Computed values

BiLa2Rb3Te6 (space group C2/m) / r2SCAN+rVV10 / electric field gradient (EFG) Vzz at lanthanum nuclei 2.51 ×10²¹ V/m² / EFG asymmetry parameter η at the La site 0.00 / magnitude of the La quadrupole coupling constant 12.5 MHz / highest nuclear quadrupole resonance frequency of lanthanum 2.68 MHz / electric field gradient (EFG) Vzz at bismuth nuclei -8.17 ×10²¹ V/m² / EFG asymmetry parameter η at the Bi site 0.00
PaCu2Cs2Se4 (space group C2/m) / r2SCAN+rVV10 / electric field gradient (EFG) Vzz at cesium nuclei -8.97 ×10²¹ V/m² / EFG asymmetry parameter η at the Cs site 0.01 / magnitude of the Cs quadrupole coupling constant 0.744 MHz / highest nuclear quadrupole resonance frequency of cesium 0.159 MHz / electric field gradient (EFG) Vzz at copper nuclei -1.44 ×10²¹ V/m² / EFG asymmetry parameter η at the Cu site 0.87
La2NiPdC (space group P4/mmm) / DFT (r2SCAN) / electric field gradient (EFG) Vzz at carbon nuclei -2.55 ×10²¹ V/m² / EFG asymmetry parameter η at the C site 0.00
Cu4YLa (space group Immm) / DFT (r2SCAN) / electric field gradient (EFG) Vzz at copper nuclei 6.27 ×10²¹ V/m² / EFG asymmetry parameter η at the Cu site 0.06 / magnitude of the Cu quadrupole coupling constant 33.4 MHz / highest nuclear quadrupole resonance frequency of copper 16.7 MHz
C16H20N10O8Zn (space group P-1) / r2SCAN+rVV10 / electric field gradient (EFG) Vzz at zinc nuclei 2.15 ×10²¹ V/m² / EFG asymmetry parameter η at the Zn site 0.40 / magnitude of the Zn quadrupole coupling constant 6.33 MHz / highest nuclear quadrupole resonance frequency of zinc 1.84 MHz
NdSF (space group P4/nmm) / DFT (r2SCAN) / electric field gradient (EFG) Vzz at sulfur nuclei -2.62 ×10²¹ V/m² / EFG asymmetry parameter η at the S site 0.00 / magnitude of the S quadrupole coupling constant 4.39 MHz / highest nuclear quadrupole resonance frequency of sulfur 2.20 MHz / electric field gradient (EFG) Vzz at fluorine nuclei 1.14 ×10²¹ V/m² / EFG asymmetry parameter η at the F site 0.00
UCs2Cl4F2 (space group P-1) / r2SCAN+U / electric field gradient (EFG) Vzz at cesium nuclei 3.45 ×10²¹ V/m² / EFG asymmetry parameter η at the Cs site 0.45 / magnitude of the Cs quadrupole coupling constant 0.286 MHz / highest nuclear quadrupole resonance frequency of cesium 0.060 MHz / electric field gradient (EFG) Vzz at fluorine nuclei 2.28 ×10²¹ V/m² / EFG asymmetry parameter η at the F site 0.43
Np2LiNa3Se6 (space group C2/m) / r2SCAN+rVV10 / electric field gradient (EFG) Vzz at lithium nuclei 0.015 ×10²¹ V/m² / EFG asymmetry parameter η at the Li site 0.11 / magnitude of the Li quadrupole coupling constant 0.014 MHz / highest nuclear quadrupole resonance frequency of lithium 0.007 MHz
NiSrGe2 (space group Cmcm) / DFT (r2SCAN) / electric field gradient (EFG) Vzz at strontium nuclei 1.98 ×10²¹ V/m² / EFG asymmetry parameter η at the Sr site 0.68 / magnitude of the Sr quadrupole coupling constant 14.6 MHz / highest nuclear quadrupole resonance frequency of strontium 2.34 MHz / electric field gradient (EFG) Vzz at nickel nuclei 2.66 ×10²¹ V/m² / EFG asymmetry parameter η at the Ni site 0.72
Al2Ga2AgCa (space group P-3m1) / DFT (r2SCAN) / electric field gradient (EFG) Vzz at calcium nuclei 0.55 ×10²¹ V/m² / EFG asymmetry parameter η at the Ca site 0.00 / magnitude of the Ca quadrupole coupling constant 0.539 MHz / highest nuclear quadrupole resonance frequency of calcium 0.116 MHz / electric field gradient (EFG) Vzz at silver nuclei -1.24 ×10²¹ V/m² / EFG asymmetry parameter η at the Ag site 0.00
TiVGeN (space group P-3m1) / DFT (r2SCAN) / electric field gradient (EFG) Vzz at titanium nuclei 0.73 ×10²¹ V/m² / EFG asymmetry parameter η at the Ti site 0.00 / magnitude of the Ti quadrupole coupling constant 4.36 MHz / highest nuclear quadrupole resonance frequency of titanium 0.934 MHz / electric field gradient (EFG) Vzz at vanadium nuclei -0.33 ×10²¹ V/m² / EFG asymmetry parameter η at the V site 0.00
NiMn3Sc2 (space group C2/m) / DFT (r2SCAN) / electric field gradient (EFG) Vzz at scandium nuclei -1.32 ×10²¹ V/m² / EFG asymmetry parameter η at the Sc site 0.28 / magnitude of the Sc quadrupole coupling constant 7.05 MHz / highest nuclear quadrupole resonance frequency of scandium 1.50 MHz / electric field gradient (EFG) Vzz at nickel nuclei 1.88 ×10²¹ V/m² / EFG asymmetry parameter η at the Ni site 0.83
MgZrTi2 (space group P4mm) / DFT (r2SCAN) / electric field gradient (EFG) Vzz at magnesium nuclei -1.45 ×10²¹ V/m² / EFG asymmetry parameter η at the Mg site 0.00 / magnitude of the Mg quadrupole coupling constant 6.96 MHz / highest nuclear quadrupole resonance frequency of magnesium 2.09 MHz / electric field gradient (EFG) Vzz at zirconium nuclei -6.69 ×10²¹ V/m² / EFG asymmetry parameter η at the Zr site 0.00
BiCa2S (space group R-3m) / r2SCAN+rVV10 / electric field gradient (EFG) Vzz at calcium nuclei -0.72 ×10²¹ V/m² / EFG asymmetry parameter η at the Ca site 0.00 / magnitude of the Ca quadrupole coupling constant 0.711 MHz / highest nuclear quadrupole resonance frequency of calcium 0.152 MHz / electric field gradient (EFG) Vzz at bismuth nuclei -65.3 ×10²¹ V/m² / EFG asymmetry parameter η at the Bi site 0.00
In3NiSc8 (space group P63mc) / DFT (r2SCAN) / electric field gradient (EFG) Vzz at nickel nuclei 2.28 ×10²¹ V/m² / EFG asymmetry parameter η at the Ni site 0.01 / magnitude of the Ni quadrupole coupling constant 8.92 MHz / highest nuclear quadrupole resonance frequency of nickel 4.46 MHz / electric field gradient (EFG) Vzz at indium nuclei 4.74 ×10²¹ V/m² / EFG asymmetry parameter η at the In site 0.92
SnCrRbS4 (space group Pm) / r2SCAN+rVV10 / electric field gradient (EFG) Vzz at rubidium nuclei -7.07 ×10²¹ V/m² / EFG asymmetry parameter η at the Rb site 0.55 / magnitude of the Rb quadrupole coupling constant 22.8 MHz / highest nuclear quadrupole resonance frequency of rubidium 12.0 MHz / electric field gradient (EFG) Vzz at chromium nuclei 0.50 ×10²¹ V/m² / EFG asymmetry parameter η at the Cr site 0.29